Simulation summary

Task: estimate the HSE06 with spin-orbit coupling result for GaSiO₃ [P-31m].
Answer: HSE06 direct–fundamental gap difference including SOC 0.00 eV and spin–orbit lowering of the HSE06 gap Eg 0.00 eV

Q: What does HSE06 with spin-orbit coupling give for potassium cadmium antimonide (KCdSb) [P4/nmm]?
A: The HSE06 direct–fundamental gap difference including SOC is 0.00 eV and the spin–orbit lowering of the HSE06 gap Eg is 0.22 eV.